DFT results

formula & case & theory & remark & result \\
\hline
perovskite CaTiO3 with 1 In for Ti and 1 interstitial H in 8 formula units & lowest arrangement found, stress-free, space group P1 & DD-PBE0 on r²SCAN+rVV10 geometries & not checked against measurements & theoretical bandgap energy 4.02 eV \\
MoSSe/MoSSe bilayer (AbA BcB, bottom layer Se-Mo-S, top layer S-Mo-Se, both read upward) & -4% equibiaxial strain, bottom-up stacking notation, uppercase anions & HSE06 on r²SCAN+rVV10 geometries & not checked against measurements & theoretical bandgap energy 1.81 eV \\
6-layer MoS$_{2}$ film with stacking AbA BcB CaC BcB AbA BcB, lettered from the bottom & stacking written from the bottom layer up, anion sites capitalized & HSE06 on r²SCAN+rVV10 geometries & not checked against measurements & theoretical bandgap energy 1.46 eV \\
Ruddlesden-Popper Sr$_{4}$Ti$_{3}$O$_{10}$ supercell (2 f.u.) in which Hf replaces 2 of the Ti atoms & most stable configuration found, cell and ions fully relaxed, P21/c symmetry & LDA & not checked against measurements; the Ruddlesden-Popper cell can't hold tilts that may lower it & theoretical bandgap energy 1.82 eV \\
antipolar orthorhombic (Pbca) HfO2 with S on 6.25% of the anion sites & stress-free, Hf32O60S4 cell & HSE06 on r²SCAN+rVV10 geometries & not checked against measurements & theoretical bandgap energy (counting any defect levels) 4.01 eV \\
Mg/Zr co-substituted AlN in the layered hexagonal phase, kept flat, with cation-site fractions of 8.33% and 8.33%, respectively & +3% biaxial strain relative to the wurtzite phase's (0001) plane, one Al$_{40}$Mg$_{4}$Zr$_{4}$N$_{48}$ SQS cell & LDA & the same calculation in HSE06 missed its lab check & theoretical bandgap energy (counting any defect levels) 1.65 eV \\
rutile TiO2 with 3 Sb for Ti and 1 Li for Ti in 16 formula units & lowest arrangement found, stress-free, space group C2 & DD-PBE0 on r²SCAN+rVV10 geometries & not checked against measurements; the rutile cell can't hold a distortion that may lower it & theoretical bandgap energy 3.34 eV \\
tetragonal P42/nmc Hf$_{0.75}$Zr$_{0.25}$O$_{2}$ with Ca substituting 3.12% of the cation sites and charge-compensating vacancies on 1.56% of the O sites & zero stress, one Hf$_{23}$Zr$_{8}$CaO$_{63}$ special quasirandom structure (SQS) & r²SCAN & not checked against measurements & theoretical bandgap energy (counting any defect levels) 4.71 eV \\
perovskite CaTiO$_{3}$:Na,Ta (1 Na_Ca + 1 Ta_Ti per 8 f.u.) & single SQS, zero stress, space group P1 & DD-PBE0 on r²SCAN+rVV10 geometries & not checked against measurements & theoretical bandgap energy 4.02 eV \\
polar Pca2₁ orthorhombic ZrO$_{2}$ & in-plane lattice fixed to the polar phase's (101) plane at +1% biaxial strain, most stable orientation of this phase & PBEsol & not checked against measurements & theoretical bandgap energy 3.84 eV \\
polar orthorhombic (Pca21) Hf$_{0.5}$Zr$_{0.5}$O$_{2}$ with Ba on 3.12% of the cation sites and compensating vacancies on 1.56% of the O sites & epitaxial constraint: polar phase (111), biaxial strain -2%, orientation of lowest energy for this phase, 1 SQS, Zr$_{16}$Hf$_{15}$BaO$_{63}$ & LDA & not checked against measurements & theoretical bandgap energy (counting any defect levels) 3.78 eV \\
wurtzite Zn0.67Mg0.33O with Se on 4.17% of the anion sites & stress-free, one quasi-random Zn32Mg16O46Se2 cell & r²SCAN & the same calculation in HSE06 missed its lab check & theoretical bandgap energy (counting any defect levels) 1.83 eV \\
antipolar orthorhombic Pbca ZrO$_{2}$ with an erbium cation fraction of 6.25% and a compensating oxygen-vacancy concentration of 1.56% of O sites & epitaxial constraint: polar phase (111), biaxial strain +2%, orientation of lowest energy for this phase, 1 SQS, Zr$_{30}$Er$_{2}$O$_{63}$ & r²SCAN & not checked against measurements; 4f levels left out & theoretical bandgap energy (counting any defect levels) 4.09 eV \\
Ruddlesden-Popper phase Sr$_{4}$Ti$_{3}$O$_{10}$ with 2 La-for-Sr and 2 Na-for-Sr substitutions per 2 formula units & lowest arrangement found, stress-free, space group Pc & LDA & not checked against measurements; the Ruddlesden-Popper cell can't hold tilts that may lower it; its symmetry isn't settled & theoretical bandgap energy 2.14 eV \\
polar orthorhombic (Pca21) Hf0.5Zr0.5O2 with Al on 6.25% of the cation sites and Ta on 6.25% of the cation sites & clamped to the polar phase's (001) plane at 0% biaxial strain, in its own lowest orientation, one quasi-random Hf14Zr14Al2Ta2O64 cell & HSE06 on r²SCAN+rVV10 geometries & not checked against measurements & theoretical bandgap energy (counting any defect levels) 5.36 eV \\
a bilayer of GaSe-type GaInS2 (S-In-Ga-S from the bottom) on GaSe-type GaInS2 (S-Ga-In-S from the bottom) in AbbA BaaB stacking & sites lettered from the bottom, anions in capitals & LDA & not checked against measurements & theoretical bandgap energy 1.57 eV \\